Q: What does DFT (r2SCAN) give for an O atom (bonded to 2 In, 1 Ga and 1 Zn at 1.88 to 2.41 Å) in amorphous InGaZnO4 (defect-free, quenched sample 6) (remark: such values missed their lab check; a learned potential made the glass)?
A: The C_Q(¹⁷O) is 3.39 MHz and the electric field gradient asymmetry parameter is 0.45.

Q: What does LAK on r²SCAN geometries give for an O atom (bonded to 2 In and 1 Zn; 3.08 Å from the defect) at an O vacancy (charge +2; the missing O was bonded to 1 In, 1 Ga and 1 Zn; nearest metals Zn at 2.1 Å, Ga at 2.4 Å, In at 2.5 Å, In at 3.0 Å and Zn at 3.0 Å) in amorphous indium gallium zinc oxide with an atomic ratio of In:Ga:Zn = 4:2:3 (remark: such values missed their lab check; a learned potential made the glass)?
A: The C_Q(¹⁷O) is 4.94 MHz.

Task: estimate the DFT (r2SCAN) result for an O atom (bonded to 2 In and 1 Zn; 3.61 Å from the defect) at interstitial H (charge +1; as a hydroxyl; nearest metals Zn at 2.4 Å, Zn at 2.4 Å, Zn at 2.5 Å, Zn at 2.7 Å and Zn at 2.8 Å) in amorphous In-Ga-Zn oxide (In:Ga:Zn = 1:1:4) (remark: such values missed their lab check; a learned potential made the glass).
Answer: C_Q(¹⁷O) 4.64 MHz and electric field gradient asymmetry parameter 0.11

Task: estimate the LAK on r²SCAN geometries result for an O atom (neighbours Ga at 1.88 Å (which has 4 O), Zn at 1.94 Å (4 O), In at 2.33 Å (5 O); 1.53 Å from the defect) at an O vacancy (charge +2; the missing O was bonded to 2 In, 1 Ga and 1 Zn; nearest metals Ga at 1.7 Å, Zn at 2.1 Å, In at 2.4 Å, In at 2.5 Å and In at 3.5 Å) in amorphous indium gallium zinc oxide with an atomic ratio of In:Ga:Zn = 2:3:1 (remark: such values missed their lab check; a learned potential made the glass; includes a lasting rearrangement of the glass).
Answer: C_Q(¹⁷O) 3.75 MHz and electric field gradient asymmetry parameter 0.78